formula; case; theory; remark; log10 of an upper bound on the rate constant in s⁻¹ (300 °C, in 100 Pa of N2)
gas-phase reaction Mo(N(CH3)2)4 → Mo(N(CH3)2)3(CH3N) + CH3; -; a collision-limit estimate on ωB97M(2)//PBE0-D3(BJ) with Lindemann falloff; not checked against measurements; 4.1
gas-phase reaction Mo(CH2CHCH2)Cp(CO)2 → Mo(CH2CHCH2)Cp(CO) + CO; -; a collision-limit estimate on PBE0-D3(BJ) with Lindemann falloff; "not checked against measurements; a ground state's spin is unsure"; -1.7
gas-phase reaction Al(iPr-amd)(CH3)2 → Al(iPr-amd)(CH3) + CH3; iPr-amd: N,N'-diisopropylacetamidinate; a collision-limit estimate on PBE0-D3(BJ) with Lindemann falloff; not checked against measurements; -13.4
gas-phase reaction Al(CH3)2I → Al(CH3)I + CH3; -; a collision-limit estimate on ωB97M(2)//PBE0-D3(BJ) with Lindemann falloff; not checked against measurements; -13.4
gas-phase reaction AlHF2 → AlF2 + H; -; a collision-limit estimate on CCSD(T)//PBE0-D3(BJ) with Lindemann falloff; not checked against measurements; -20.2